[HSE06 on r2SCAN geometries] amorphous InGaZnO4 (cooled at 3 K/ps), O atom (bonded to 1 In, 2 Ga and 1 Zn; 3.81 Å from the defect) at an O vacancy holding one H (charge +1; as H on metal; the missing O was bonded to 2 Ga and 2 Zn; nearest metals Zn at 1.6 Å, Zn at 2.2 Å, Ga at 2.3 Å, Ga at 2.6 Å and Ga at 3.5 Å) (remark: such values missed their lab check; a learned potential made the glass): C_Q (e²qQ/h) of ¹⁷O = -3.30 MHz
[r2SCAN+rVV10 on rev-vdW-DF2 geometries] Mo(110) (clean surface), ordered monolayer of the phosphonic acid C4H11O3P (R-PO(OH)2 → RPO3* + H2, R = butyl), molecules packed at 3.58 per nm², 1 to a cell (remark: this kind of calculation missed its lab check; such changes were mostly too negative): work-function modification Δϕ due to the coating = -1.93 eV
[r2SCAN+rVV10] Si(100)-2×1 with the dangling bond of every dimer atom saturated by one H, etch step (*Si)2(*SiH)Si(OH) + H2O(g) + NH3(g) → (*Si)(*SiH)Si(OH)2 + *SiH + NH3(g) (H2O breaking the Si-Si back bond, with NH3 as the proton's relay), cell area 1.18 nm² (remark: the saddle covers only a later part of the step): ZPE correction to Ea (adsorbed state → TS) = -0.11 eV, zero-point energy difference, transition state minus isolated reactants = 0.05 eV
[GGA-PBEsol] amorphous SiO2 with 4.1 OH/nm², band of the skeletal bend at CH bonded to two C (mixed with the skeletal bend at C bonded to two C and Si; the 3rd highest in wavenumber of 3 such; one mode per cell) at the reacting site after the step O-H* + SiPh(OMe)3 → O-SiPh(OMe)2* + MeOH, 1.5 nm² surface cell (remark: not checked against measurements; one small patch, and a learned potential made the glass; the product may have lower forms; rough, from few k-points): IR intensity per cell summed over both in-plane directions = 0.8 km/mol
[HSE06 ΔSCF on r2SCAN+rVV10 geometries] pristine (-111) facet of m-HfO2, F atom (bonded to Mo, and to Hf of the surface; one of 3 alike) of intact adsorbed MoF6, adsorbed at a surface density of 0.76 × 10¹⁴ per cm² (remark: not checked against measurements; at best metastable, as a reacted form is lower): EB(F 1s) − EB(F 1s, F bonded to Mo in MoF6 gas) = -2.32 eV
[rev-vdW-DF2] reaction Ru(tmm)(CO)2* → Ru(tmm)(CO)* + CO* on Ru(0001), tmm: trimethylenemethane (remark: the barrier may be too low, as DFT didn't follow the whole path): r(Ru···C) of the scissile bond in the transition structure = 3.21 Å, magnitude of the imaginary vibrational wavenumber at the saddle point, slab kept rigid = 82 cm^-1, total net Bader charge of the adsorbed species in the TS geometry = -0.78 e, ZPE correction to Ea,fwd = -0.04 eV
[rev-vdW-DF2] bare anatase TiO2(101) slab, ordered monolayer of the sulfonic acid C18H38O3S (R-SO3H → RSO3* + H*, R = octadecyl, H* on a surface anion), molecules packed at 3.45 per nm², 2 to a cell (remark: this kind of calculation missed its lab check; such tilts were far too large): average chain tilt angle with respect to the surface normal = 53 deg
[r2SCAN meta-GGA] amorphous In-Ga-Zn oxide (In:Ga:Zn = 2:1:1), O atom (bonded to 2 In and 1 Ga at 1.85 to 2.24 Å), defect-free, quenched sample 6 (remark: such values missed their lab check; a learned potential made the glass): C_Q (e²qQ/h) of ¹⁷O = 3.79 MHz, quadrupolar asymmetry = 0.22
[transition-state theory on ωB97M-V//r2SCAN+rVV10] amorphous Al2O3 with 7.2 OH per nm², reaction [C2H3O2]* + Ru(EtCp)2 → EtCp* + [C2H3O2]Ru(EtCp)* (Ru(EtCp)2 = bis(ethylcyclopentadienyl)ruthenium) at a full inhibitor layer of acetic acid (bound by AcOH + OH* → C2H3O2* + H2O; 5.4 per nm²), less one molecule per cell,, 1.11 nm² cell, gas at 10 Pa (remark: not checked against measurements; from a constrained structure, not a true saddle; one patch of a glass that a learned potential made; the final products' energy is unknown; the reference layer relaxed to a lower form; the slab has a lower form; with estimated vibrations): lg(r_net / s⁻¹) per site, competing pathways excluded, T = 150 °C = -44.8, lg(r_net / s⁻¹) per site, competing pathways excluded, T = 250 °C = -36.7, lg(r_net / s⁻¹) per site, competing pathways excluded, T = 350 °C = -31.2
[r2SCAN+rVV10] interstitial W inside the layer in free-standing monolayer WS2 (2H) under 2% biaxial tension (remark: the same atoms are lower as another defect; such values missed their lab check): charge-state transition level (+/0) referenced to the VBM = -0.01 eV, charge-state transition level (+/0) under the CBM = 1.48 eV, CTL (+1/0) w.r.t. vacuum = -5.82 eV